Simulation summary

| Crystal | Space group | Case | Method | Remark | Defect formation energy [eV] |
|---|---|---|---|---|---|
| hexagonal Mg14YMn | #187 | neutral manganese antisite on the magnesium site (Mn_{Mg}) (next to 12 Mg), 32-atom simulation cell, with respect to the elemental phases | BEEF-vdW | doubtful: it includes the strain energy of another functional's geometry | 0.6 |
| monoclinic Ba2ZnO2Cl2 | #12 | neutral oxygen vacancy defect (Vac_{O}), 28-atom simulation cell, with respect to the elemental phases | r2SCAN+rVV10 | - | 4.7 |
| NaCuMnSe2 | Cm | neutral Se-on-Cu antisite, 30-atom cell, from the pure elements | BEEF-vdW | doubtful: it includes the strain energy of another functional's geometry | 1.9 |
| monoclinic PbSnSSe | #6 | neutral sulfur vacancy defect (Vac_{S}) (next to 1 Pb and 2 Sn), 32-atom simulation cell, with respect to the elemental phases | HSE06 hybrid DFT | doubtful: it includes the strain energy of another functional's geometry | 2.2 |
| rhombohedral Ga6AlPAs6 | #160 | neutral gallium vacancy defect (Vac_{Ga}) (site 3 of 6), 42-atom simulation cell, with respect to the elemental phases | r2SCAN+D3(BJ) | doubtful: it includes the strain energy of another functional's geometry | 4.0 |
| Sc3InAl2N6 | P2/m | neutral N vacancy (next to 4 Al and 2 Sc), 24-atom cell, from the pure elements | PET-OMat-S (machine-learned potential) | - | 3.3 |
| HfSnS2Te2 | P3m1 | neutral S vacancy (site 1 of 4), 36-atom cell, from the pure elements | HSE06+D3(BJ) | doubtful: it includes the strain energy of another functional's geometry | 4.6 |
| tetragonal RbMgH2F | #123 | neutral magnesium vacancy defect (Vac_{Mg}), 40-atom simulation cell, with respect to the elemental phases | DFT (PBEsol) | - | 5.9 |
| monoclinic ordered InP0.25As0.75 | #6 | neutral phosphorus antisite on the arsenic site (P_{As}) (site 3 of 3), 32-atom simulation cell, with respect to the elemental phases | r2SCAN+D3(BJ)-ATM | - | 0.0 |
| Y2Ir3AuSi4 | C222 | neutral Si-on-Au antisite, 40-atom cell, from the pure elements | MACE-MPA-0 (machine-learned potential) | - | 0.5 |
| Nb6Mo5Co | C2/m | neutral Mo vacancy (site 2 of 3), 24-atom cell, from the pure elements | HSE06 hybrid DFT | doubtful: it includes the strain energy of another functional's geometry | 3.4 |
| monoclinic Zr2Ta2MoC5 | #12 | neutral carbon self-interstitial (C_{i}), 30-atom simulation cell, with respect to the elemental phases | MS-B86bl | doubtful: it includes the strain energy of another functional's geometry | 3.3 |
| tetragonal CrPd12Bi3 | #123 | neutral palladium vacancy defect (Vac_{Pd}) (site 1 of 5), 32-atom simulation cell, with respect to the elemental phases | r2SCAN+rVV10 | doubtful: it includes the strain energy of another functional's geometry | 2.0 |
| triclinic AlSeO4F | #2 | neutral fluorine vacancy defect (Vac_{F}), 28-atom simulation cell, with respect to the elemental phases | r2SCAN+D3(BJ)-ATM | doubtful: the cell, or its vacuum, may be too small for this result | 5.9 |
| orthorhombic GeSi2 | #38 | neutral germanium vacancy defect (Vac_{Ge}) (next to 1 Ge and 3 Si), 36-atom cell, Ge-rich growth conditions | vdW-DF-cx | doubtful: it includes the strain energy of another functional's geometry | 3.3 |
| Rh5Pt2 | I4/mmm | neutral Rh vacancy (site 3 of 3), 35-atom cell, Rh-rich | DFT (PBEsol) | - | 2.1 |